At the HSE06+D3 level, B1 F1 S1 (No. 38) (remark: doubtful: two programs disagree under rev-vdW-DF2) shows a volume of 18.4 Å³/atom.
According to rMS-RPBEl, Al2 As1 Ga4 N3 P2 (No. 146) (+2.4% biaxial strain in the (0001) plane, other dimensions held) has a density of states within about 0.4 eV of the Fermi level of 0.074 states/eV per atom.
According to DD-RSH-CAM, C24H12F6 (No. 2) has a theoretical smallest direct gap of 3.538 eV.
According to MS2, In1 S2 Sb1 (No. 12) has a mean electron effective mass of 0.18 m_e.
According to BLYP, Cl5 S1 Ta1 Tl2 (No. 107) has a formation energy of -1.38 eV/atom.
At the GGA-PBEsol level, intermetallic FeCo2Rh (No. 25) (remark: not the ground state) shows a formation energy of 0.06 eV/atom.
According to r²SCAN, intermetallic Ru3Ir2Ni2 (No. 166) has a volume of 13.0 Å³/atom.
According to r²SCAN+rVV10, Hf1 Pt3 Se7 Te1 (No. 156) (at 1 GPa) has a density of states within about 0.4 eV of the Fermi level of 0.242 states/eV per atom.